Calculated properties

amorphous InGaZnO4, O atom (bonded to 3 Ga and 1 Zn at 1.86 to 2.17 Å), defect-free, quenched sample 7 / r2SCAN meta-GGA (remark: such values missed their lab check; a learned potential made the glass; the sign means little, as η is near 1) / oxygen-17 quadrupolar coupling C_Q 3.91 MHz / η (EFG) 0.95